DFT results

O6Sr2TiZr (Fm-3m); PBE (remark: doubtful: the cell and its end members may not have kept one structure); energy of mixing from SrTiO3 and SrZrO3 in the Pm-3m structure 1.102 meV/atom